Calculated properties

Crystal & Space group & Theory & Average volume per atom [A^3/atom] \\
\hline
InPrBa2Te5 & Cmc21 & r²SCAN+rVV10 & 37.1 \\